* Si₂Ge≡Si• centre near the HfO₂/SiO₂/Si₀.₅Ge₀.₅(001) interface, Si₀.₅Ge₀.₅ pseudomorphically strained to Si, 0.6 Å into the Si0.5Ge0.5 from interface 4, the lower (001) face of Si0.5Ge0.5 against SiO2, total charge 0, reaction: Si• + H2 → Si-H + H: r2SCAN+rVV10 (remark: one path at one site in one model; the same calculation in HSE06 missed its lab check) reaction energy from isolated reactants to isolated products 1.31 eV
* HfZrO₄ (space group Pc), substitutional silicon on the hafnium site neighboring an oxygen vacancy, polar orthorhombic phase, Hf and Zr in alternate (001) planes, charge +1, spin 1/2, on the O site with 2 Hf and 2 Zr at a mean 2.19 Å, about C1 symmetry, nucleus: O with 2 Zr at 2.03 to 2.18 Å and 1 Hf at 2.09 Å, 3.5 Å from the atom with the most spin: DFT-HSE06 (remark: this charge is never the stable one) p-orbital spin population in the atom's PAW sphere 0.011 electrons
* amorphous InGaZnO_x (In/Ga/Zn molar ratio 2/3/1), Ga atom (neighbours O at 1.82, 1.86, 1.88 and 1.91 Å; nearest metal Zn at 2.98 Å; 2.56 Å from the defect) at interstitial H (charge +1; as a hydroxyl; nearest metals Ga at 2.4 Å, Ga at 2.5 Å, Ga at 2.6 Å, In at 2.8 Å and Zn at 2.8 Å): DFT-r2SCAN (remark: not checked against measurements; a learned potential made the glass; without the cell's charged background, about 0.2 eV higher per unit of positive charge; with the core hole its sign may differ) initial-state Ga 1s binding energy relative to the average for gallium in the defect-free film 0.25 eV, initial-state ΔBE(Ga 1s) vs. the same atom without the defect 0.35 eV
* baddeleyite (ZrO₂), substitutional fluorine on the oxygen site neighboring substitutional scandium on the zirconium site, charge 0, on the O site with 3 Zr at 2.05 to 2.16 Å, atom: F with 2 Zr at 2.16 to 2.28 Å, 1 Sc at 2.18 Å and 4 O at 2.53 to 2.77 Å, part of the defect: DFT-r2SCAN ground-state Bader charge of F -0.80 e